Relaxed structures from a DFT study of As on Ga's site near the interface of Al2O3 on In0.5Ga0.5As(110)

They can include metastable forms and reference structures, such as a clean host or a free molecule. Learned potentials proposed many of the starting structures, and made any amorphous part.

A periodic cell (Al60As55Ga29H4In24O90, charge -1, net moment 1 μB), relaxed in r2SCAN:
262
Lattice="11.849 0 0 0 12.4576 0 0.4713 -0.3127 30.4117" pbc="T T T"
As 7.528 8.102 -0.001
As 1.708 3.938 0.206
As 1.751 8.058 0.201
As 1.682 12.233 0.329
As 9.06 5.899 0.491
Ga 3.168 5.979 0.52
As 7.739 3.816 0.568
Ga 9 9.924 0.626
Ga 9.118 1.708 0.657
As 7.744 12.11 0.792
Ga 2.77 1.894 0.924
Ga 2.813 10.132 0.874
H 8.539 12.104 2.083
In 6.216 8.018 2.301
In 0.322 3.893 2.415
In 0.296 8.012 2.371
In 0.215 12.15 2.505
In 6.088 3.952 2.619
As 10.507 5.926 2.568
As 4.518 6.021 2.602
As 4.509 10.037 2.631
As 10.477 10.043 2.596
As 10.531 1.828 2.652
As 4.468 1.898 2.686
In 5.893 12.208 2.716
As 7.677 8.05 4.529
As 1.772 3.932 4.63
Ga 9.071 5.994 4.623
As 1.754 8.032 4.593
Ga 9.045 10.115 4.626
As 1.768 12.193 4.646
Ga 3.1 1.844 4.747
Ga 9.057 1.82 4.669
As 7.714 3.906 4.669
Ga 3.176 5.998 4.663
Ga 3.12 10.1 4.694
As 7.657 12.208 4.684
In 6.104 8.059 6.648
As 10.413 1.838 6.749
In 0.151 3.928 6.687
In 6.1 3.916 6.743
As 4.498 5.99 6.743
As 10.399 5.998 6.72
In 0.147 8.071 6.657
As 4.497 10.135 6.749
As 10.396 10.15 6.701
In 0.159 12.217 6.708
As 4.487 1.844 6.797
In 6.086 12.224 6.782
Ga 3.081 1.869 8.839
Ga 9.05 1.856 8.832
As 1.714 3.94 8.803
As 7.684 3.928 8.834
Ga 3.095 6.011 8.777
Ga 9.041 6.014 8.803
As 1.729 8.088 8.752
As 7.677 8.087 8.761
Ga 3.106 10.157 8.8
Ga 9.038 10.167 8.769
As 1.735 12.236 8.807
As 7.677 12.244 8.855
As 4.479 6.015 10.817
In 6.07 8.091 10.84
In 11.982 8.108 10.833
As 10.368 10.184 10.843
As 4.432 1.877 10.918
As 10.374 1.867 10.94
In 6.057 3.927 10.896
In 11.982 3.939 10.907
As 10.382 6.021 10.896
As 4.483 10.172 10.856
In 6.039 12.278 10.911
In 11.991 12.253 10.892
Ga 8.904 10.24 12.843
Ga 3.128 6.038 12.866
Ga 8.956 6.013 12.938
As 1.762 8.116 12.882
Ga 3.163 10.184 12.944
Ga 3.114 1.887 13.027
Ga 8.979 1.879 13.021
As 1.763 3.971 12.972
As 7.587 3.951 13.024
As 7.615 8.104 12.954
As 1.776 12.241 12.959
As 7.551 12.304 13.04
In 11.82 8.134 14.789
As 10.271 10.201 14.831
In 11.897 12.23 14.92
As 10.48 1.924 15.022
As 10.338 6.003 14.977
As 4.38 6.066 14.982
As 4.511 10.225 15.043
In 12.035 4.003 15.063
In 6.029 8.1 15.064
As 4.459 1.912 15.158
In 6.015 3.996 15.161
In 6.186 -0.123 15.346
Ga 2.571 6.352 16.651
Ga 2.763 9.957 16.76
Ga 8.94 10.244 16.902
Ga 2.832 1.99 17.024
As 7.924 3.788 17.027
As 1.701 12.247 16.963
Ga 8.992 6 17.061
As 1.08 8.209 17.06
As 7.586 8.05 17.198
As 1.496 4.187 17.337
As 7.816 -0.066 17.416
Ga 9.619 1.732 17.354
O 3.551 6.719 18.25
H 3.465 9.537 18.214
H 7.158 3.868 18.333
O 10.353 10.048 18.273
O 10.784 2.909 18.478
O 3.404 1.529 18.921
O 9.944 5.616 18.874
O 10.491 0.567 18.968
O 4.953 4.19 19.124
Al 11.313 4.519 19.138
Al 10.993 11.416 19.183
Al 2.11 0.208 19.311
Al 3.789 5.443 19.414
Al 3.836 8.062 19.378
Al 7.052 8.53 19.644
O 5.253 9.15 19.565
Al 9.746 9.193 19.727
O 8.056 9.964 19.675
O 0.792 11.272 19.753
O 8.772 7.755 19.891
Al 11.149 1.91 19.962
Al 3.997 2.816 19.987
O 6.275 11.685 20.061
O 2.767 4.233 20.244
O 3.229 11.329 20.196
O 1.094 1.454 20.252
Al 8.982 6.123 20.284
O 2.261 8.435 20.305
O 5.919 2.425 20.422
Al 6.215 4.146 20.384
O 0.658 5.791 20.422
O 4.512 6.716 20.438
Al 4.898 10.695 20.357
O 7.326 5.498 20.524
Al 1.894 10.17 20.516
O 11.284 8.645 20.664
O 10.073 10.847 20.735
Al 8.094 11.303 20.746
Al 6.306 0.796 20.751
O 10.894 3.7 20.765
Al 0.77 7.485 20.929
O 8.04 0.645 21.093
O 6.715 8.045 21.422
Al 1.635 4.736 21.513
Al 5.861 6.468 21.586
O 10.641 1.277 21.653
O 3.526 2.266 21.669
Al 1.838 1.9 21.777
O 5.368 4.659 21.872
O 9.796 6.04 21.906
O 5.208 0.521 22.046
Al 11.175 10.038 21.965
O 1.195 10.057 22.132
O 4.995 10.271 22.105
Al 8.992 1.528 22.232
Al 10.189 4.315 22.279
O 7.762 10.595 22.382
O 1.101 3.303 22.498
O 8.727 3.253 22.641
Al 6.474 9.349 22.58
O 0.531 7.171 22.747
O 2.556 5.554 22.764
O 1.402 0.603 22.929
Al 11.45 0.523 23.03
Al 4.814 2.083 22.989
Al 10.602 7.232 23.081
O 5.13 6.715 23.167
O 10.419 8.974 23.192
O 10.991 11.352 23.241
Al 4.752 11.709 23.202
Al 4.259 5.154 23.34
O 8.93 0.559 23.706
O 11.122 4.517 23.745
Al 1.976 9.782 23.693
O 6.438 2.064 23.881
O 2.835 8.276 23.865
Al 7.945 11.513 23.939
O 4.277 3.533 24.026
Al 1.884 6.715 24.037
O 4.078 0.845 24.144
O 3.248 10.992 24.082
O 6.241 11.79 24.145
Al 7.576 3.397 24.157
O 6.13 8.819 24.203
O 11.17 1.667 24.332
Al 0.437 3.119 24.284
Al 2.331 0.723 24.445
Al 4.474 7.75 24.422
Al 10.696 10.177 24.578
O 6.897 4.84 24.725
O 10.079 6.786 24.694
O 0.689 9.926 24.839
O 2.059 2.383 24.923
O 3.539 6.134 24.936
O 8.846 10.386 24.922
Al 9.51 1.376 25.238
Al 5.968 0.729 25.287
O 8.815 3.013 25.388
Al 11.207 5.42 25.367
O 0.836 6.482 25.527
Al 3.703 2.928 25.572
O 7.697 0.53 25.929
O 12.034 3.881 25.863
Al 6.522 8.581 25.928
Al 3.394 11.199 25.899
O 2.078 -0.064 25.983
O 4.781 8.269 26.131
O 7.492 7.098 26.159
Al 9.249 7.073 26.243
O 5.001 1.916 26.336
O 10.767 10.55 26.338
O 4.987 11.652 26.283
Al 6.773 5.417 26.354
Al 0.725 10.228 26.65
O 2.976 4.074 26.733
Al 3.658 5.751 26.687
O 2.588 9.921 26.733
Al 8.959 10.235 26.733
O 10.103 1.398 26.872
O 10.104 5.635 26.852
O 7.117 9.922 26.906
O 5.27 5.575 27.082
Al 8.972 3.242 27.178
Al 1.304 3.721 27.211
O 9.492 8.531 27.201
O 0.475 8.674 27.435
Al 0.987 6.941 27.543
O 2.792 7.1 27.5
Al 3.663 8.695 27.486
O 7.653 4.426 27.566
Al 7.918 0.441 27.691
Al 1.778 0.454 27.749
Al 5.753 10.843 27.689
O 0.941 2.051 27.801
O 0.517 11.65 27.905
O 0.779 5.167 28.044
O 9.037 11.553 27.977
Al 4.95 1.302 28.081
Al 11.073 1.932 28.215
O 8.026 2.091 28.207
O 6.284 -0.018 28.303
O 3.389 0.625 28.258
O 10.38 3.545 28.308
Al 10.839 8.587 28.39
O 4.709 9.693 28.447
Al 10.862 5.284 28.556
Al 10.725 11.609 28.691
O 11.288 6.985 28.788
Al 6.933 3.357 28.882
O 5.402 2.643 29.047
O 10.643 9.985 29.442
O 10.704 0.78 29.495
H 4.714 5.659 29.789

A periodic cell (Al60As55Ga29H4In24O90, charge -1, net moment 1 μB), relaxed in r2SCAN:
262
Lattice="11.849 0 0 0 12.4576 0 0.4713 -0.3127 30.4117" pbc="T T T"
As 7.531 8.096 0.002
As 1.721 3.962 0.195
As 1.753 8.079 0.192
As 1.695 12.267 0.315
As 9.048 5.886 0.486
Ga 3.176 6.005 0.515
As 7.726 3.802 0.563
Ga 9.005 9.912 0.633
Ga 9.11 1.696 0.655
Ga 2.822 10.156 0.842
As 7.742 12.1 0.789
Ga 2.793 1.925 0.913
H 8.542 12.096 2.078
In 6.22 8.04 2.303
In 0.33 3.917 2.402
In 0.305 8.032 2.366
In 0.229 12.177 2.491
As 10.537 1.85 2.636
In 6.093 3.979 2.623
As 10.511 5.947 2.556
As 4.522 6.048 2.6
As 4.515 10.065 2.604
As 10.492 10.067 2.592
As 4.478 1.924 2.685
In 5.901 12.233 2.716
As 7.694 8.09 4.522
As 1.781 3.969 4.62
Ga 9.086 6.033 4.618
As 1.763 8.067 4.59
Ga 9.063 10.155 4.623
As 1.78 12.23 4.632
Ga 3.109 1.882 4.744
Ga 9.071 1.861 4.657
As 7.727 3.947 4.664
Ga 3.186 6.035 4.662
Ga 3.13 10.135 4.666
As 7.673 12.248 4.676
In 6.123 8.11 6.64
As 10.429 1.893 6.734
In 0.17 3.98 6.683
In 6.116 3.97 6.741
As 4.515 6.043 6.738
As 10.416 6.049 6.716
In 0.164 8.122 6.661
As 4.516 10.187 6.71
As 10.415 10.203 6.696
In 0.175 12.272 6.696
As 4.506 1.897 6.79
In 6.104 12.277 6.774
Ga 3.112 1.936 8.839
Ga 9.069 1.926 8.816
As 1.743 4.007 8.793
As 7.701 3.996 8.831
Ga 3.118 6.079 8.775
Ga 9.063 6.079 8.803
As 1.749 8.155 8.755
As 7.699 8.15 8.751
Ga 3.128 10.223 8.753
Ga 9.059 10.231 8.765
As 1.762 12.304 8.786
As 7.7 12.311 8.844
As 4.494 6.095 10.823
In 6.093 8.164 10.829
In 12.012 8.186 10.849
As 4.515 10.252 10.787
As 10.399 10.261 10.834
In 6.072 -0.099 10.905
As 4.466 1.961 10.924
As 10.405 1.958 10.91
In 0.168 4.023 10.897
In 6.09 4.021 10.906
As 10.414 6.101 10.896
In 12.011 12.338 10.865
Ga 3.184 10.277 12.848
Ga 8.944 10.314 12.836
As 1.786 -0.129 12.932
Ga 3.143 6.128 12.877
As 1.785 8.211 12.905
As 7.644 8.191 12.943
As 7.619 -0.049 13.009
Ga 3.137 1.968 13.029
Ga 9.015 1.994 12.985
As 1.786 4.053 12.971
As 7.639 4.074 13.028
Ga 9.03 6.135 12.967
In 11.873 -0.127 14.867
In 11.964 8.316 14.935
As 10.28 10.277 14.851
As 4.6 10.378 14.854
As 10.476 2.034 15.003
As 4.404 6.153 14.989
As 10.44 6.165 15.022
In 6.029 8.203 15.031
In 6.035 4.076 15.144
In 12.055 4.097 15.059
As 4.471 1.998 15.167
In 6.243 -0.013 15.29
Ga 2.631 6.493 16.686
Ga 3.055 10.36 16.724
As 1.639 -0.047 16.91
Ga 8.909 10.28 16.903
Ga 2.808 2.086 17.025
As 7.934 3.84 17.014
Ga 9.014 6.044 17.041
As 1.41 8.539 17.134
As 7.568 8.081 17.177
Ga 9.618 1.763 17.338
As 1.505 4.311 17.339
As 7.804 -0.012 17.417
H 4.029 10.512 17.963
H 7.159 3.983 18.311
O 3.58 6.69 18.335
O 10.307 10.028 18.273
O 10.815 2.894 18.468
O 3.38 1.506 18.913
O 9.946 5.608 18.882
O 10.458 0.554 18.983
Al 11.316 4.509 19.136
O 4.941 4.127 19.15
Al 10.942 11.396 19.186
Al 2.075 0.192 19.281
Al 3.749 5.341 19.423
Al 3.822 7.897 19.59
Al 7.007 8.478 19.627
O 5.136 9.062 19.563
Al 9.704 9.153 19.716
O 8.004 9.917 19.669
O 0.752 11.245 19.708
O 8.728 7.714 19.895
Al 11.136 1.889 19.965
Al 3.989 2.746 20.006
O 6.229 11.626 20.041
O 3.162 11.315 20.221
O 1.072 1.42 20.257
O 2.733 4.149 20.263
Al 8.965 6.083 20.286
Al 4.826 10.657 20.294
O 5.907 2.362 20.413
Al 6.204 4.079 20.41
O 0.658 5.761 20.436
O 2.252 8.408 20.354
O 7.309 5.445 20.548
Al 1.835 10.153 20.509
O 4.462 6.556 20.555
Al 6.278 0.733 20.741
O 11.255 8.604 20.654
O 10.029 10.801 20.732
Al 8.055 11.248 20.748
O 10.876 3.674 20.762
Al 0.738 7.45 20.955
O 8.008 0.582 21.093
O 6.651 7.991 21.404
Al 1.614 4.684 21.53
Al 5.881 6.374 21.638
O 10.615 1.246 21.657
O 3.509 2.211 21.686
Al 1.818 1.852 21.784
O 5.393 4.56 21.928
O 9.772 5.999 21.911
O 5.195 0.48 22.049
Al 11.129 9.995 21.963
O 1.145 10.021 22.126
O 4.954 10.233 22.064
Al 8.96 1.476 22.228
Al 10.163 4.268 22.282
O 7.724 10.536 22.377
O 1.077 3.252 22.511
O 8.699 3.205 22.635
Al 6.419 9.308 22.559
O 2.538 5.503 22.776
O 0.503 7.131 22.76
O 1.373 0.556 22.934
Al 11.42 0.482 23.031
Al 4.797 2.037 23.002
Al 10.572 7.186 23.091
O 5.136 6.641 23.207
O 10.384 8.927 23.189
O 10.952 11.31 23.235
Al 4.723 11.66 23.185
Al 4.239 5.095 23.366
O 8.897 0.508 23.703
O 11.094 4.472 23.749
Al 1.948 9.736 23.681
O 2.813 8.228 23.85
O 6.415 2.014 23.893
Al 7.915 11.458 23.931
O 4.247 3.478 24.049
Al 1.862 6.668 24.046
O 4.052 0.792 24.146
O 3.225 10.938 24.073
O 6.211 11.736 24.139
Al 7.55 3.351 24.157
O 6.087 8.785 24.189
O 11.139 1.619 24.339
Al 0.408 3.069 24.293
Al 2.304 0.677 24.448
Al 4.448 7.702 24.427
Al 10.668 10.134 24.574
O 6.884 4.798 24.725
O 10.052 6.744 24.701
O 0.662 9.879 24.83
O 2.03 2.333 24.937
O 3.505 6.093 24.946
O 8.816 10.334 24.918
Al 9.474 1.324 25.241
Al 5.942 0.673 25.287
O 8.789 2.966 25.388
Al 11.179 5.376 25.373
O 0.808 6.441 25.531
Al 3.676 2.873 25.591
O 7.675 0.48 25.93
O 12.008 3.839 25.868
Al 6.497 8.548 25.915
Al 3.372 11.151 25.891
O 2.049 -0.12 25.98
O 4.758 8.228 26.132
Al 9.223 7.037 26.25
O 7.466 7.064 26.152
O 4.985 1.869 26.34
O 10.742 10.518 26.329
O 4.965 11.606 26.28
Al 6.752 5.379 26.351
Al 0.702 10.192 26.641
O 2.952 4.029 26.743
Al 3.633 5.706 26.696
O 2.566 9.874 26.727
Al 8.935 10.197 26.731
O 10.072 1.357 26.875
O 10.078 5.599 26.858
O 7.092 9.882 26.902
O 5.248 5.531 27.078
Al 8.947 3.2 27.178
Al 1.279 3.68 27.218
O 9.47 8.496 27.204
O 0.449 8.637 27.423
Al 0.961 6.903 27.534
O 2.767 7.059 27.503
Al 3.638 8.654 27.49
O 7.629 4.387 27.565
Al 7.898 0.4 27.694
Al 5.73 10.802 27.688
Al 1.756 0.409 27.753
O 0.919 2.01 27.805
O 0.494 11.607 27.904
O 0.753 5.129 28.041
O 9.016 11.511 27.979
Al 4.935 1.261 28.083
O 3.372 0.589 28.237
Al 11.05 1.895 28.211
O 7.998 2.051 28.208
O 6.263 -0.061 28.303
O 10.357 3.507 28.308
Al 10.821 8.553 28.391
O 4.683 9.656 28.45
Al 10.839 5.25 28.559
Al 10.704 11.575 28.691
O 11.274 6.951 28.787
Al 6.91 3.321 28.884
O 5.381 2.6 29.057
O 10.634 9.953 29.442
O 10.686 0.747 29.494
H 4.729 5.682 29.79

A periodic cell (Al60As55Ga29H4In24O90), relaxed in r2SCAN:
262
Lattice="11.849 0 0 0 12.4576 0 0.4713 -0.3127 30.4117" pbc="T T T"
As 1.589 3.942 0.209
As 7.619 7.796 0.221
As 1.642 8.039 0.192
As 1.597 12.179 0.347
Ga 3.068 5.976 0.521
As 7.644 3.853 0.642
As 9.136 5.813 0.6
Ga 9.079 1.705 0.674
Ga 9.025 9.839 0.655
As 7.724 12.054 0.795
Ga 2.654 1.865 0.888
Ga 2.737 10.085 0.908
H 8.508 12.036 2.091
In 0.223 3.876 2.442
In 6.132 7.934 2.428
In 0.233 7.982 2.396
In 0.159 12.124 2.539
As 4.392 5.982 2.625
As 4.462 9.998 2.635
As 10.459 1.794 2.681
As 4.364 1.855 2.652
In 5.96 3.92 2.677
As 10.395 5.918 2.707
As 10.431 10.014 2.651
In 5.83 12.185 2.704
As 1.685 3.898 4.646
As 1.68 7.998 4.618
As 7.596 8.03 4.622
Ga 3.023 1.811 4.743
Ga 8.977 1.794 4.7
As 7.618 3.87 4.701
Ga 3.088 5.962 4.7
Ga 8.95 5.966 4.748
Ga 3.064 10.062 4.706
Ga 8.968 10.094 4.665
As 1.708 12.154 4.669
As 7.578 12.185 4.687
In 11.931 3.89 6.721
In 6.017 8.036 6.727
In 11.927 8.052 6.69
As 10.329 10.129 6.723
In 11.945 12.189 6.734
As 4.409 1.816 6.794
As 10.343 1.805 6.765
In 6.022 3.883 6.79
As 4.426 5.957 6.764
As 10.342 5.968 6.778
As 4.422 10.112 6.768
In 6.013 12.2 6.796
As 1.656 3.913 8.821
Ga 3.031 5.986 8.8
As 1.669 8.065 8.773
As 7.623 8.062 8.802
Ga 3.039 10.137 8.823
Ga 8.974 10.146 8.793
As 1.673 12.214 8.826
Ga 3.021 1.843 8.852
Ga 8.987 1.829 8.854
As 7.626 3.902 8.861
Ga 8.982 5.987 8.851
As 7.612 12.22 8.862
As 4.431 5.996 10.825
As 4.387 1.857 10.918
In 6.006 3.908 10.927
In 11.931 3.915 10.929
As 10.338 6 10.921
In 6.017 8.073 10.877
In 11.931 8.091 10.861
As 4.434 10.153 10.864
As 10.318 10.165 10.853
In 11.937 12.235 10.916
In 5.989 12.258 10.931
As 10.321 1.846 10.95
Ga 3.088 6.024 12.874
As 1.726 8.102 12.897
Ga 8.862 10.224 12.854
Ga 3.078 1.872 13.029
Ga 8.935 1.865 13.033
As 7.546 3.937 13.046
As 1.73 3.955 12.975
Ga 8.914 5.997 12.957
As 7.576 8.09 12.974
Ga 3.125 10.169 12.954
As 1.744 12.228 12.962
As 7.512 12.288 13.05
In 11.795 8.128 14.812
As 10.25 10.195 14.826
In 11.87 12.225 14.919
As 10.455 1.917 15.017
As 10.321 5.993 14.972
As 4.351 6.057 14.983
As 4.479 10.219 15.047
In 12.012 3.992 15.067
In 5.994 8.094 15.083
As 4.434 1.898 15.153
In 5.981 3.987 15.188
In 6.161 -0.134 15.36
Ga 2.554 6.355 16.654
Ga 2.737 9.953 16.765
Ga 8.941 10.248 16.9
Ga 2.815 1.982 17.016
As 7.918 3.781 17.027
Ga 8.989 5.993 17.049
As 1.669 12.242 16.971
As 1.058 8.202 17.083
As 7.588 8.048 17.187
As 1.49 4.182 17.329
As 7.812 -0.067 17.419
Ga 9.613 1.728 17.351
O 3.561 6.724 18.235
H 3.473 9.536 18.204
O 10.378 10.058 18.254
H 7.194 3.851 18.36
O 10.779 2.898 18.463
O 9.967 5.61 18.845
O 3.421 1.531 18.902
O 10.501 0.566 18.974
O 4.986 4.192 19.096
Al 11.335 4.508 19.096
Al 11.034 11.422 19.156
Al 2.135 0.215 19.307
Al 3.827 5.446 19.389
Al 3.874 8.07 19.355
Al 7.084 8.545 19.613
O 5.28 9.169 19.554
Al 9.781 9.205 19.712
O 8.092 9.976 19.66
O 0.821 11.274 19.763
O 8.812 7.766 19.861
Al 11.173 1.911 19.952
Al 4.033 2.815 19.962
O 6.312 11.693 20.06
O 1.12 1.459 20.249
O 2.805 4.229 20.215
Al 9.017 6.134 20.25
O 3.265 11.345 20.191
Al 6.256 4.146 20.346
O 2.305 8.448 20.292
O 5.947 2.426 20.395
O 0.703 5.798 20.393
O 4.565 6.718 20.404
Al 4.931 10.709 20.352
O 7.362 5.508 20.501
Al 1.939 10.18 20.512
Al 6.345 0.805 20.744
O 10.944 3.705 20.74
O 11.32 8.654 20.651
O 10.109 10.859 20.721
Al 8.138 11.322 20.721
Al 0.813 7.495 20.869
O 8.078 0.66 21.085
O 6.76 8.059 21.388
Al 1.678 4.74 21.478
Al 5.921 6.472 21.543
O 10.677 1.296 21.659
O 3.566 2.265 21.65
Al 1.875 1.911 21.768
O 5.422 4.655 21.849
O 9.844 6.05 21.867
Al 11.224 10.068 21.94
O 5.266 0.532 22.055
O 1.24 10.071 22.129
O 5.032 10.289 22.106
Al 9.027 1.542 22.226
Al 10.228 4.324 22.243
O 7.799 10.616 22.361
O 1.153 3.32 22.496
Al 6.52 9.362 22.54
O 8.761 3.271 22.619
O 2.633 5.562 22.709
O 0.592 7.188 22.695
O 1.44 0.623 22.933
Al 11.489 0.546 23.033
Al 4.846 2.094 22.976
Al 10.655 7.268 23.004
O 5.197 6.728 23.124
O 10.464 9.002 23.162
O 11.054 11.369 23.242
Al 4.799 11.722 23.214
Al 4.336 5.159 23.307
O 8.961 0.58 23.709
O 11.156 4.515 23.715
Al 2.017 9.788 23.685
O 2.912 8.295 23.825
O 6.47 2.088 23.883
Al 1.972 6.738 23.921
Al 7.986 11.523 23.908
O 4.304 3.544 24.016
O 4.116 0.855 24.136
Al 7.612 3.425 24.131
O 3.274 11.004 24.098
O 6.2 8.837 24.168
O 6.289 11.809 24.171
O 11.208 1.683 24.346
Al 0.484 3.129 24.279
Al 2.373 0.724 24.447
Al 4.557 7.768 24.38
O 10.145 6.826 24.625
Al 10.747 10.184 24.56
O 6.927 4.866 24.696
O 2.09 2.385 24.93
O 3.63 6.145 24.897
O 0.737 9.872 24.856
O 8.896 10.418 24.909
Al 9.539 1.414 25.236
Al 6.014 0.777 25.277
Al 11.243 5.449 25.284
O 8.846 3.054 25.367
O 0.921 6.512 25.407
Al 3.72 2.943 25.561
O 12.099 3.948 25.844
Al 6.594 8.626 25.891
Al 3.398 11.187 25.915
O 2.107 -0.054 25.995
O 7.733 0.601 25.958
O 7.55 7.129 26.108
O 4.853 8.309 26.091
Al 9.306 7.138 26.168
O 5.009 1.928 26.333
Al 6.862 5.44 26.328
O 10.819 10.549 26.323
O 4.986 11.655 26.3
Al 3.787 5.75 26.638
O 3.008 4.12 26.727
Al 0.731 10.172 26.68
Al 9.011 10.277 26.719
O 10.194 5.726 26.776
O 2.596 9.897 26.771
O 10.13 1.54 26.884
O 7.166 9.963 26.893
O 5.375 5.585 27.099
Al 9.03 3.217 27.171
Al 1.328 3.804 27.23
Al 1.178 6.958 27.18
O 9.513 8.569 27.164
O 2.915 7.115 27.416
O 0.434 8.542 27.447
O 7.742 4.445 27.544
Al 3.762 8.711 27.463
Al 1.788 0.483 27.74
Al 7.936 0.477 27.717
Al 5.793 10.868 27.678
O 0.962 2.108 27.798
O 0.537 11.645 27.921
O 0.784 5.366 27.955
O 9.094 11.606 27.958
Al 4.958 1.331 28.082
O 6.303 0.009 28.308
O 3.385 0.68 28.303
Al 11.106 2.001 28.261
O 8.081 2.119 28.267
O 10.431 3.641 28.326
Al 10.797 8.522 28.431
O 4.784 9.693 28.447
Al 10.879 5.388 28.452
Al 10.755 11.619 28.738
Al 6.968 3.411 28.861
O 5.441 2.69 29.011
O 10.83 6.976 29.095
O 10.623 9.965 29.445
O 10.71 0.818 29.51
H 4.615 5.643 29.793
